DFT (PBEsol) gives a V_Na⁰ center (site 1 of 2) in Na₂CdGeSe₄ [I4̄] (32-atom cell) (remark: doubtful) a total magnetic moment per cell of 0.225 μ_B and a largest single-site spin moment (m_max) of 0.011 μ_B.

DFT (r2SCAN) gives MoPd₂ [Immm] a crystallographic density Dx of 11.50 g/cm³, an average nearest-neighbor distance of 2.728 angstrom and a mean bond length at the Pd site for 12-fold coordination of 2.760 angstrom.